Simulation summary

According to HISS, the (100) facet of tetragonal HgTl$_{2}$GeTe$_{4}$ (I$\bar{4}$2m) (12.5 Å thick) has a CBM depth below vacuum of 4.5 eV.

At the DFT-r2SCAN level, the (11$\bar{2}$0) facet of hexagonal SnNi$_{2}$Sb (P$\bar{6}$m2) (7.8 Å thick) shows a work function of 4.7 eV.

At the r2SCAN+D3(BJ) level, a freestanding sheet of trigonal PtSSe (P$\bar{3}$m1) (N = 4 layers) shows a mean nearest-neighbour distance of 2.439 Å, a separation of the outermost nuclei along the surface normal of 18.60 Å and a mean layer spacing of 5.363 Å.

According to MACE-MPA-0 (machine-learned potential), gold substituting for molybdenum (AuMo) in γ-molybdenum monocarbide (P$\bar{6}$m2) (1-in-18 replacement) has a substitution energy of 4.2 eV.

At the DFT-r2SCAN level, the (110) facet of cubic dipalladium silicide (Fm$\bar{3}$m) (12.0 Å thick) shows a density of states within about 0.2 eV of the Fermi energy of 0.321 states/eV per atom.

At the DFT-r2SCAN level, In15PdSb16 (I-43m) shows a lattice parameter a of 13.03 Å.

According to DFT-HSE06, the (100) facet of orthorhombic IrFe$_{5}$ (Cmmm) (8.1 Å thick) has a magnetic moment of 2.6 μB per atom.

At the PET-OMat-S (machine-learned potential) level, a neutral Co-on-Gd antisite in GdCo2Si2 (I4/mmm) (40-atom cell, from the pure elements) shows a defect formation enthalpy ΔH$_{f}$ of 3.6 eV.

According to LDA+SOC, orthorhombic Ni$_{5}$Si (Cmmm) has a density of states within about 0.2 eV of the Fermi energy of 1.255 states/eV per atom and a largest atomic spin magnetic moment of 0.001 Bohr magnetons.

According to WC, triclinic Al$_{2}$Rb$_{2}$Se$_{3}$S (P1) has a V/N of 31 Å3/atom.

According to PET-OMat-S (machine-learned potential), monoclinic MnVHfSi$_{2}$ (C2/m) has a V/N of 15 Å3/atom.

According to PET-OMat-S (machine-learned potential), monoclinic Zn$_{2}$Cs$_{2}$STe$_{2}$ (C2/m) has a V/N of 35 Å3/atom.

According to DFT-r2SCAN, orthorhombic ZnLa$_{2}$Ca (Immm) has a lattice parameter a of 3.693 Å, a unit-cell parameter b of 5.453 Å, a unit-cell parameter c of 12.52 Å, a theoretical density of 5.048 g cm⁻³, a mean nearest-neighbour distance of 3.201 Å and a minimum interatomic distance of 3.170 Å.

According to DFT-HSE06, antimony substituting for germanium (SbGe) (site 1 of 5) in monoclinic Ge$_{5}$Si$_{7}$ (Pm) (1-in-10 replacement) (remark: doubtful: it includes the strain energy of another functional's geometry) has a substitution energy of 1.2 eV.

At the DFT (LDA) level, the (11$\bar{2}$0) facet of hexagonal AlTi$_{4}$SiN$_{2}$ (P$\bar{6}$m2) (7.4 Å thick) (remark: doubtful: it includes the strain energy of another functional's geometry) shows a specific surface energy of 2.6 J m⁻².

According to HISS, the (10$\bar{1}$1) facet of ilmenite zinc tin trioxide (13.1 Å thick) has a CBM depth below vacuum of 4.6 eV.

According to vdW-DF-C09, rhombohedral NiCoIn$_{2}$Sb$_{2}$ (R3m) (remark: doubtful: it includes the strain energy of another functional's geometry) has a formation energy from the elements of 0.0 eV/atom.

According to DFT-HSE06, lead substituting for molybdenum (PbMo) in hexagonal MoMgN$_{2}$ (P6$_{3}$/mmc) (1-in-8 replacement) has a calculated maximum bandgap in the neighbourhood of the Fermi energy of 0.483 eV and a calculated energy gap between occupied and unoccupied states of 0.000 eV.

At the DFT-PBEsol level, orthorhombic Zn$_{2}$Cu$_{4}$SiGeSe$_{8}$ (Amm2) shows a V/N of 21 Å3/atom.

According to PET-OMat-S (machine-learned potential), monoclinic Ni$_{2}$Co$_{2}$Ge$_{3}$Si$_{5}$ (Cm) has a formation energy from the elements of -0.3 eV/atom.

According to MACE-MPA-0 (machine-learned potential), Fe substituting for Nb in a sheet of NbTe2 (1 in 12) has a substitution energy of 1.3 eV.

At the r2SCAN+rVV10 level, the (110) surface of Ru3GeSi2 (P4/mmm) (8.3 Å film) shows a work function of 4.9 eV.

At the DFT-r2SCAN level, monoclinic Ga$_{4}$InP$_{2}$N$_{2}$Sb (Cm) shows a formation energy referenced to the Cm phases of InGa$_{4}$P$_{4}$Sb and InGa$_{4}$N$_{4}$Sb of 48.62 meV atom⁻¹.

According to DFT-r2SCAN, palladium substituting for copper (PdCu) in monoclinic CuRbTe$_{3}$ (C2/c) (1-in-6 replacement) has a density of states within about 0.4 eV of the Fermi energy of 0.355 states/eV per atom.

According to DFT-HSE06, lithium substituting for zinc (LiZn) (next to 4 Ag, 2 Al and 6 Zn) in tetragonal AlZn$_{5}$Ag$_{2}$ (I4/mmm) (1-in-20 replacement) has a substitution energy of -0.8 eV.

According to DFT-HSE06, the (110) surface of HfMoSi4 (P4/mmm) (6.8 Å film) has a density of states within about 0.2 eV of the Fermi energy of 0.427 states/eV per atom.

At the DFT-HSE06 level, Li substituting for Mg in MgAu3Cu (C2/c) (1 in 6) shows a density of states within about 0.4 eV of the Fermi energy of 0.249 states/eV per atom.

According to TM, tetragonal Au$_{4}$Ca$_{5}$Ge (P4/mmm) (remark: doubtful: it includes the strain energy of another functional's geometry) has a formation energy from the elements of -0.6 eV/atom.

At the DFT-HSE06 level, tetragonal Ag$_{3}$Zr$_{4}$ (I4/mmm) shows a density of states within about 0.2 eV of the Fermi energy of 0.450 states/eV per atom.

At the HISS level, the (010) facet of orthorhombic Ag$_{2}$BaTe$_{2}$ (Pnma) (4.6 Å thick) shows a calculated bandgap of 2.5 eV.

According to DFT-PBEsol, neutral interstitial hydrogen (H$_{\mathrm{i}}$) in tetragonal PtCo$_{2}$Rh (P4/mmm) (simulation box of 32 atoms) has a density of states within about 0.4 eV of the Fermi energy of 1.331 states/eV per atom, a spin polarization near E$_{F}$ of -23.25 %, a total spin moment per cell of 35.42 Bohr magnetons and a largest atomic spin magnetic moment of 1.793 Bohr magnetons.

According to PBEsol+DMFT, Nb2WRuO8 (No. 65) has a highest long-lived on-site d-electron moment in the paramagnetic (PM) phase of 0.116 Bohr magnetons, a largest equal-time local magnetic moment of any d shell of 1.417 Bohr magnetons and a quasiparticle mass renormalization of 1.068.